Calculated properties

the reaction Rh(EtCp)(chd)* → Rh(chd)* + (EtCp)* on Rh(211), chd: 1,3-cyclohexadiene; optB88-vdW//rev-vdW-DF2 (remark: this method puts whole depositions too far uphill); reaction energy relative to isolated adsorbed species, without coadsorbate interactions -1.65 eV
the reaction N2H4* → NH2NH* + H* on Ir(111); r2SCAN+rVV10//rev-vdW-DF2 (remark: not checked against measurements); reaction energy relative to isolated adsorbed species, without coadsorbate interactions -0.40 eV